Sc3ZrAu2 (P4/mmm) by MACE-MPA-0 (machine-learned potential) -> formation energy per atom -0.5 eV atom⁻¹
Nb2MoWSe8 (Pm) by HSE06+D3(BJ) -> computed band gap Eg 0.0 eV